Mn3Rh (space group Cmcm) by r²SCAN -> mass density 7.85 g/cm³, E_compound − E_competing phases 20 meV/atom, cohesive energy (E_coh) 4.09 eV per atom, density of states at the Fermi level 0.41 per eV per atom
CoCrO4 (space group Cmcm), start: r²SCAN by spin-polarised G₀W₀@r²SCAN -> E(lowest empty d) − E_CBM (G0W0, r2SCAN starting point) 0.00 eV
TiNiSi (space group F-43m), compare: structure by GGA-PBE -> electronic band gap at the PBE level 0.76 eV
Y2Hf2O7 (space group Cm) by r²SCAN -> mass density 7.70 g/cm³, cohesive energy (E_coh) 7.55 eV per atom